| formula | space group | case | method | remark | result |
|---|---|---|---|---|---|
| Ta2VC3 | I4/mmm | neutral C vacancy (next to 2 Ta and 4 V), 30-atom cell | PBE | - | density of electronic states g(E) within roughly 0.4 eV on either side of the Fermi level 0.425 states/eV per atom |
| Ti3Sn | Cmcm | (001) surface, 9.4 Å film | PW91 | doubtful: it includes the strain energy of another functional's geometry | E_surf 1.50 J/m2 |
| (110)-oriented CoNiSi₂ surface | No. 26 | 11.0 Å film | PBE | - | work function Φ 4.50 eV |
| (112̄0)-oriented tungsten monophosphide surface | No. 187 | 9.6 Å film | PW91 | doubtful: it includes the strain energy of another functional's geometry | E_surf 2.28 J/m2 |
| W₃MoS₅TeSe₂ | No. 6 | - | SevenNet-0 (machine-learned potential) | doubtful: it includes the strain energy of another functional's geometry | enthalpy of formation -0.73 eV atom⁻¹ |
| rock-salt RbF | Fm-3m | (001) surface, 16.8 Å film | PBEsol | - | average nearest-neighbour interatomic distance 2.779 Å; distance between the top and bottom atomic planes of the slab 14.03 Å; smallest interatomic separation 2.755 Å |
| HP3-silicon(IV) sulfide | - | - | LDA | - | calculated electronic band gap 2.86 eV |
| In₂AlGaO₆ | No. 8 | - | LAK | doubtful: it includes the strain energy of another functional's geometry | energy relative to the composition-weighted average of InAlO₃ and InGaO₃ in their C2/m forms 6.198 meV atom⁻¹ |
| YScInN₃ | No. 156 | Sr atom occupying an Y lattice site, 1 in 4 | PBE | doubtful | total spin moment per cell 0.000 Bohr magnetons; highest spin magnetic moment among all atomic sites 0.000 Bohr magnetons |
| CdZnTe₂ | No. 160 | - | PET-MAD-S 1.6 (machine-learned potential) | - | enthalpy of formation -0.57 eV atom⁻¹ |
| silver tantalate | No. 167 | - | SevenNet-l3i5 (machine-learned potential) | - | enthalpy of formation -1.99 eV atom⁻¹ |
| (112̄0)-oriented Al₃NPAs surface | No. 156 | 3.7 Å film | WC | - | ionization potential (IP) 5.56 eV |